Computed values

Task: estimate the DFT-r2SCAN result for intermetallic Ni₆Zn₂Ga₃Al [P3m1, no. 156].
Answer: theoretical energy band gap 0.00 eV

Task: estimate the DFT-r2SCAN result for hafnium manganese silicide (Hf₂Mn₄Si₅) [Ibam, no. 72].
Answer: theoretical energy band gap 0.00 eV

Q: What does the study of adsorption in HSE06 (starting from r2SCAN's structures) give for the (114) facet of zinc cobalt selenide (Zn₃CoSe₄) [P4̄m2, no. 115]?
A: The HSE06 adsorption energy of CO is -0.70 eV.

Task: estimate the r2SCAN+rVV10 result for Hf₃Ge₇TcSiF₃₂ [Pm, no. 6].
Answer: E_form -2.89 eV per atom

Task: estimate the DFT-PBEsol result for intermetallic Ti₆InGa [P6̄m2, no. 187].
Answer: average energy of a set of vacancies 2.15 eV

Task: estimate the DFT-r2SCAN result for niobium aluminum antimonide (Nb₅AlSb₂) [I4/mcm, no. 140].
Answer: atomic volume 18.4 Å3/atom

Q: What does r2SCANh give for Mg₅HfNb₅O₁₈(BO₃) [Cc, no. 9] (without spin polarization)?
A: The theoretical energy band gap is 4.60 eV.

Q: What does r2SCAN+rVV10 give for KNa2Ba4AgTe4F4 [P-42m]?
A: The ρ is 5.05 g/cm3 and the E_coh is 4.22 eV per atom.

Q: What does RPBE give for the (10-10) surface of Cu3As [P63/mmc]?
A: The oxygen adsorption energy calculated with the RPBE functional is 1.41 eV.

Q: What does DFT-r2SCAN give for NaLiRh₅CuAu₄In₂₀ [Cm, no. 8]?
A: The E_form is -0.35 eV per atom.

Q: What does DFT-r2SCAN give for RbK₃PO₃N [P2₁3, no. 198]?
A: The theoretical energy band gap is 1.55 eV.

Q: What does DD-r2SCANH with spin-orbit coupling give for Sc2Hf3Ir3Cu2Sn2Sb3 [R3m]?
A: The theoretical energy band gap is 0.87 eV.